Computed values

According to r2SCAN+rVV10, the reaction N-H* + Si2H6 → N-SiH3* + SiH4 (first ligand exchange) on β-Si3N4(0001) with mixed NH2 (6.0 per nm²) and NH (6.0 per nm²) termination (1.50 nm² cell) (remark: not checked against measurements) has a reactant adsorption energy (negative if bound) of -0.33 eV, a ΔE_rxn from the separated reactants to the separated products of -0.70 eV, a reaction energy from separated reactants to adsorbed products, before desorption of -0.91 eV and an energy of desorption of the gaseous product of 0.21 eV. According to r2SCAN+rVV10//rev-vdW-DF2, the reaction HCHO* → HCO* + H* on Al-terminated Al3Ti(110) (remark: the same calculation in rev-vdW-DF2 missed its lab check) has an E_a from the adsorbed reactant of 0.86 eV and an E_a,app (from the gas-phase reactant) of -0.83 eV. At the CCSD(T)//PBE0-D3(BJ) level, the gas-phase reaction SnMe2Cl2 → SnMeCl2 + Me shows a BDE at 298 K of 288.5 kJ/mol. At the LC-ωPBE-D3(BJ)/SMD//B3LYP-D4 level, the aqueous cleavage of the Si-N bond of Si(OH)3-N(SiH3)2 (a cluster model of silicon nitride) by H3PO4 with H3O⁺ (3 further explicit waters, etchant at 1 mol/L, its parts already together, associative path) (remark: this method missed its lab check; ωB97M-V's Si-N barriers are far below those from measured etch rates) shows an activation free energy at 25 °C (largest rise from the reactants or any earlier minimum) of 52.4 kJ/mol and a log10 of the pseudo-first-order Eyring rate constant per bond in s⁻¹ at 25 °C and 1 mol/L preassociated etchant of 3.6. According to r2SCAN+rVV10, the reaction GeH3* + H* → GeH2* + H2(g) (elimination from an adsorbed fragment; the group's H leaves with the other site's H) at two bonded surface atoms (Si-GeH3 and Si-H) on otherwise H-saturated Si(110) (1.25 nm² cell) (remark: not checked against measurements; may be too high, as the path was followed without spin) has an energy barrier of 2.39 eV and an energetic span δE, max(E_j − E_i) with state j after state i, desorption included of 2.39 eV. At the RPBE//rev-vdW-DF2 level, the reaction CCHCHCHC(C)O* + O* → CCHCHCC(C)O* + OH* on Ir(211) shows an activation energy relative to the separately adsorbed reactants of 1.83 eV. At the HSE06 on r2SCAN geometries level, an O atom (neighbours Ga at 1.75 Å (which has 3 O), Ga at 1.78 Å (4 O); 3.68 Å from the defect) at an O vacancy holding one H (charge 0; as H on metal; the missing O was bonded to 2 Ga and 2 Zn; nearest metals Zn at 1.9 Å, Ga at 2.1 Å, Ga at 2.1 Å, Zn at 2.3 Å and Zn at 3.2 Å) in non-crystalline Ga-Zn oxide of metal composition Ga:Zn = 1:1 (remark: a learned potential made the glass; this form is never the stable one in HSE06) shows an integrated s spin density within the atom's PAW sphere of 0.003 electrons and a n_p↑ − n_p↓ within the atomic PAW sphere of 0.132 electrons. According to r2SCAN+rVV10, H2O over hydroxylated h-La2O3(0001) (hexagonal, 10.0 OH per nm²) (coverage 0.83 per nm², intact) (remark: not checked against measurements; one of several forms of this termination; the surface is metastable, as it has a lower form) has an adsorption energy E_ads (negative = exothermic) of -0.96 eV. At the harmonic transition-state theory on RPBE//rev-vdW-DF2 level, the decomposition of *HCOOH to *HCO and *OH on CO-modified Rh(111) (CO coverage 6.0 nm⁻²) (1.01 nm² cell) (remark: the barrier may be too high, as the path starts above the reactants' lowest state; any barrier to entering the layer is left out) shows a log₁₀ of the reaction probability per gas-surface collision at 300 °C, without blocking by the layer of -12.0. At the PBEsol (partly with r2SCAN force constants) + T-matrix level, a bismuth substitutional on silicon in zinc blende GeSi (ordered model, charge +1) (remark: not checked against measurements; from a small supercell, whose images affect the defect strongly; the real, disordered material conducts heat much less well) shows a resonant frequency of phonon–defect scattering of 1.6 THz. According to harmonic transition-state theory on r2SCAN+rVV10//rev-vdW-DF2, the reaction H2O* → OH* + H* on Si-terminated CoSi2(111) precovered with 5.4 SiCl per nm² (1.12 nm² cell) (remark: the same calculation in rev-vdW-DF2 missed its lab check on clean surfaces' barriers) has a log10 of the forward rate constant in s⁻¹ at 200 °C of 10.6, a log10 of the forward rate constant in s⁻¹ at 300 °C of 11.0, a log10 of the forward rate constant in s⁻¹ at 400 °C of 11.3 and a log10 of the reverse rate constant in s⁻¹ at 300 °C, per site at unit coverages of 4.3. According to rev-vdW-DF2, cod adsorbed on Al-terminated θ-CuAl2(001) (cod: 1,5-cyclooctadiene) (remark: this method missed its lab check on binding energies) has an adsorption free energy in the harmonic approximation at 200 °C and 10 Pa of 0.05 eV, an adsorption free energy in the harmonic approximation at 300 °C and 10 Pa of 0.33 eV and an adsorption free energy in the harmonic approximation at 400 °C and 10 Pa of 0.61 eV. According to r2SCAN + transition-state theory with a kT/h prefactor, a near-interface Si dangling bond with three C neighbours in SiO2 on the polar 4H-SiC surfaces (0.8 Å into the 4H-SiC from interface 1, the Si face, (0001), of 4H-SiC against SiO2, total charge 0, reaction: Si-H → bare Si + H in a nearby bond) (remark: one path at one site in one model; the bonds that change differ from those named; a lower spin state wasn't relaxed; the same calculation in HSE06 missed its lab check) has a log10 of the ZPE-corrected reverse rate constant in s⁻¹ at 125 °C of -10.6 and a log10 of the ZPE-corrected reverse rate constant in s⁻¹ at 400 °C of -0.8. At the B2GP-PLYP-D3(BJ)//ωB97X-D3(BJ) level, the gas-phase dissociative electron attachment e⁻ + ZnMe(dmp) → ZnMe⁻ + dmp (dmp: 3-dimethylaminopropyl) (remark: not checked against measurements) shows a 0 K thermochemical threshold energy of 2.55 eV. At the HSE06 on r2SCAN geometries level, a Ga atom (neighbours O at 1.82, 1.85, 1.90, 1.92 and 2.25 Å; nearest metal Ga at 2.82 Å; 4.59 Å from the defect) at an O vacancy (charge +1; the missing O was bonded to 3 Ga; nearest metals Ga at 1.9 Å, Ga at 2.2 Å, Ga at 2.6 Å, Ga at 2.7 Å and Ga at 2.9 Å) in amorphous Ga2O3 (remark: a learned potential made the glass; this form is never the stable one in HSE06) shows an integrated s spin density within the atom's PAW sphere of 0.006 electrons, a n_p↑ − n_p↓ within the atomic PAW sphere of 0.006 electrons and an on-site d spin population (PAW sphere) of 0.001 electrons. According to HSE06 hybrid DFT, cobalt at an interstitial site in monoclinic ZrO2 (space group P2_1/c) (with the pure elements as reservoirs) (remark: a lower state may be missing; a hybrid suits this metal reservoir poorly; not checked against measurements) has a defect formation energy ΔH_D,q (q = -1, E_F = E_V) of 7.99 eV. According to rev-vdW-DF2, the surface reaction CHNH_ads → CH_ads + NH_ads at the Al/Ni-terminated (110) surface of NiAl (remark: this method missed its lab check) has an E_a from the adsorbed reactant of 0.88 eV. At the ωB97X-D3(BJ) level, gaseous 1-C4F8⁺ (doublet, cation of: octafluoro-1-butene) shows a minimum C atomic spin population (Hirshfeld) of 0.01 and a max. Hirshfeld spin on any one C atom of 0.39. According to r2SCAN + transition-state theory, an interstitial H2 molecule in amorphous In-Ga-Zn oxide (In:Ga:Zn = 3:2:1) (mean over sites beside voids) (remark: a learned potential made the glass; not checked against measurements) has a lg of the lowest-barrier H2 hop rate in s⁻¹ at 100 °C and charge 0 of -3.6, a lg of the lowest-barrier H2 hop rate in s⁻¹ at 250 °C and charge 0 of 0.9 and a lg of the lowest-barrier H2 hop rate in s⁻¹ at 400 °C and charge 0 of 3.4. At the r2SCAN+rVV10 level, the removal of one surface atom as TiCl3(g) on TiN(111), with a full layer of O in the places of the next N, after adsorbing 12.9 Cl per nm² (0.93 nm² cell) (remark: not checked against measurements; a rebuilt layer, which a real surface needn't reach; an upper bound) shows an energy cost of removal at the easiest site found, with any ligands abstracted from the surface of 2.90 eV. At the LAK level, the N-for-O substitution in a metal-insulator-metal structure (W(001) electrodes, orthorhombic Hf0.5Zr0.5O2) (1.8 Å from the electrode's outer plane at interface 2, at a site bonded to 1 W + 2 Zr, 7.5×10¹³ per cm²) (remark: one site in one model; not checked against measurements) shows a formation energy at the Fermi energy of the electrode, using N2 and O2 molecules as chemical potential references of 2.85 eV. According to transition-state theory on rev-vdW-DF2//r2SCAN+rVV10, HfCl4 adsorbed on a full inhibitor layer of acetic acid (bound by AcOH → C2H3O* + O* + ½ H2; 3.9 per nm²), less one molecule per cell, on bare Mo(110) (1.54 nm² cell, gas at 10 Pa) (remark: not checked against measurements; with estimated vibrations) has a log10 of the fractional coverage of physisorbed or chemisorbed intact molecules in equilibrium with the gas at 250 °C, not counting reactions of 0.0. According to PBEsol + transition-state theory with r2SCAN vibrations, hexagonal Si3 Ti5 (space group P6_3/mcm) (0.2 at.% excess Si) (remark: the same calculation in r2SCAN missed its lab check on diffusion in compounds; a lower path may exist) has a local Arrhenius slope −k_B ∂ln D/∂(1/T) at 300 °C for net-transport, non-tracer D of Ti within the basal plane of 5.03 eV, a log10 D of Ti (D in cm²/s, net transport, not tracer) at 100 °C, perpendicular to the c axis of -69.0, a log10 D of Ti (D in cm²/s, net transport, not tracer) at 300 °C, perpendicular to the c axis of -45.3 and a log10 D of Ti (D in cm²/s, net transport, not tracer) at 400 °C, perpendicular to the c axis of -38.7. According to rev-vdW-DF2, CH3N(CH2)CH2 on Al/Ir-terminated IrAl(110) (remark: this method missed its lab check) has a ΔE_f (vs. CH4(g), NH3(g), H2(g)) of 1.96 eV.